Calculated properties

Task: estimate the RPBE result for Cd2MgZn3O6 (cadmium magnesium zinc oxide) (Cm).
Answer: electron band mass 0.16 mₑ

Q: What does DFT (LDA) give for a two-dimensional (2D) nanosheet of CuI (copper iodide) (P3m1) (3L)?
A: The electron band mass is 0.25 mₑ.

Task: estimate the LDA (VWN) result for ordered Zn0.75Cd0.25Cl2 (R-3m).
Answer: electron band mass 0.34 mₑ

Task: estimate the DFT-PBEsol result for ordered Sn0.5SiGe1.5N4 (Pm).
Answer: electron band mass 0.31 mₑ

Task: estimate the rev-vdW-DF2 result for a two-dimensional (2D) nanosheet of ScGe2SbSe5 (P3m1) (1 ML).
Answer: electron band mass 0.68 mₑ

Task: estimate the DFT-PBE result for CsRbAgInCl6 (F-43m).
Answer: electron band mass 0.27 mₑ

Task: estimate the rev-vdW-DF2 result for SnPtS4 (tin platinum sulfide) (P2/m).
Answer: electron band mass 0.50 mₑ

Task: estimate the DFT-r2SCAN result for NaLaHf2O6 (sodium lanthanum hafnium oxide) (Imm2) (remark: doubtful).
Answer: electron band mass 0.97 mₑ

Task: estimate the r2SCAN+D3(BJ) result for a sheet of BiTeI (P63mc) (2 layers).
Answer: electron band mass 0.30 mₑ

Task: estimate the PBE+D3(BJ) result for ordered AlTe0.5Se0.5 (R3m) (remark: doubtful).
Answer: electron band mass 0.39 mₑ

Task: estimate the PBE+D3(BJ) result for a two-dimensional (2D) nanosheet of 3R-MoSe2 (4L).
Answer: electron band mass 0.65 mₑ

Task: estimate the DFT-PBEsol result for ordered AlIn0.5Ga0.5O3 (R3).
Answer: electron band mass 0.31 mₑ

Task: estimate the rev-vdW-DF2 result for alpha-GeS.
Answer: electron band mass 0.26 mₑ

Task: estimate the DFT (LDA) result for a two-dimensional (2D) nanosheet of ZrNBr (R-3m) (3L).
Answer: electron band mass 0.59 mₑ

Q: What does DFT-PBE give for ordered Mg0.25Zn0.75S0.75Se0.125Te0.125 (Cm)?
A: The electron band mass is 0.16 mₑ.

Task: estimate the PBE+D3(BJ) result for β-GaS (P63/mmc).
Answer: electron band mass 0.58 mₑ

Task: estimate the PBE+D3(BJ) result for a two-dimensional (2D) nanosheet of BiSbSe2I2 (P21/m) (1 ML).
Answer: electron band mass 0.27 mₑ

Q: What does DFT-PBE give for Al4PAs3 (Pmm2)?
A: The electron band mass is 0.31 mₑ.

Task: estimate the GLLB-SC result for ordered Mg0.5Zn0.5Se (P3m1).
Answer: electron band mass 0.16 mₑ

Q: What does DFT (LDA) give for ordered Mg0.5Cd0.5ZnSiO4 (C2)?
A: The electron band mass is 0.35 mₑ.

Task: estimate the PW91 result for ordered Sr3Al0.5In0.5N3 (P-6).
Answer: electron band mass 0.19 mₑ

In experiments on SiO2 (amorphous), the electron mass is 0.5 m_e (film, tunnelling effective mass, thermally grown thin oxide, Fowler-Nordheim tunnelling).
Q: What does AM05 give for SiO2 (P6322)?
A: The electron band mass is 0.56 mₑ.

Q: What does rev-vdW-DF2 give for SiCO4 (Cc)?
A: The electron band mass is 0.72 mₑ.

Task: estimate the DFT-PBEsol result for ZnF2 (zinc fluoride) (P6222).
Answer: electron band mass 0.60 mₑ

Q: What does DFT-PBE give for YScNb2O8 (yttrium scandium niobium oxide) (P2)?
A: The electron band mass is 2.21 mₑ.

Task: estimate the DFT (LDA) result for GaAl4P4As (Cm) (remark: doubtful).
Answer: electron band mass 0.33 mₑ

Task: estimate the rev-vdW-DF2 result for Bi3SbS6 (Cm).
Answer: electron band mass 0.22 mₑ

Task: estimate the DFT-PBE result for ordered Sn0.5Si0.5O2 (C2221).
Answer: electron band mass 0.55 mₑ

Task: estimate the r2SCAN+D3(BJ) result for WAsBr (P63mc).
Answer: electron band mass 0.51 mₑ

Q: What does DFT-PBE give for ZnCd2Sn3O6 (zinc cadmium tin oxide) (Cm)?
A: The electron band mass is 0.18 mₑ.

Task: estimate the DFT (LDA) result for Sn2Ge2AsS2Cl (Pm).
Answer: electron band mass 0.34 mₑ

Task: estimate the DFT-r2SCAN result for Zr2SnPtS8 (zirconium tin platinum sulfide) (C2/m).
Answer: electron band mass 0.44 mₑ